C on O's site with added H near the interface of amorphous Al2O3 on bixbyite In2O3(001), 0.4 Å into the amorphous Al2O3 from interface 1 by TASK (remark: one site in one model; a metastable level in HSE06; the passivant doesn't stay bonded at the defect; a nearby site is lower; a lower state of another sort isn't counted; includes a wider rearrangement of the stack; an unsure charge correction; its depth differs with its charge; the same calculation in HSE06 missed its lab check) -> thermodynamic charge transition level ε(+7/+6) above the valence-band maximum of bixbyite In2O3 1.42 eV